Crystal, System, Method, Force pulling the Al back (at 58.77 fs) [eV/Å], Force pulling the Al back (at 75.92 fs) [eV/Å], Force pulling the Al back (at 96.04 fs) [eV/Å]
bare AlN(10-10), "recoil ejection of Al from the surface, kick 50° from the outward normal at a random open azimuth to the Al atom, which has 3 Al-N bonds to the surface and lies 0.21 Å below the highest atom, 0.93 nm² cell at 0 K, one trajectory after a recoil of 22.91 eV", r2SCAN molecular dynamics, 1.82, 0.67, 0.32